Compound, Space group, Case, Functional, Remark, Result
Ti4N2PSe, "P-6m2, #187", -, r2SCAN meta-GGA, -, resistivity from phonons at 300 K (in the basal plane) 26.10 μΩ cm; resistivity from phonons at 300 K (along c) 21.44 μΩ cm; electron-phonon coupling constant λ 0.357; electrons' mean free path at 300 K 6.473 nm
Zr2As, "I4/mmm, #139", "[001] axis strained by +2%, remaining dimensions unchanged", PET-OMAD-S (machine-learned potential), -, "energy relative to the unstrained cell 5.465 meV/atom; uniaxial stress, positive in tension 4.532 GPa"
MnCo2Sn, Fm-3m, -, SevenNet-l3i5 (machine-learned potential), without LO-TO splitting, top optical phonon 205 cm-1
niobium gallium carbide MAX phase, "P63/mmc, #194", "+1.5% biaxial strain in (0001), no Poisson relaxation", DFT (PBEsol), -, lowest optical phonon at the zone centre (negative if imaginary) 79.84 cm⁻¹
LaIn2Ge2, "P-3m1, #164", -, DFT (PBEsol), without LO-TO splitting, top optical phonon 182 cm-1
HfVNi2Ge4, "P4mm, #99", -, PET-OMat-S (machine-learned potential), -, energy of formation -0.4 eV/atom
K2PtS2, Immm, +1% biaxial strain in the (010) plane, M06, -, calculated band gap 3.4 eV
BaFe2Sb2, "I4/mmm, #139", -, HSE06 hybrid DFT, not the ground state, net moment 1.2 μB/atom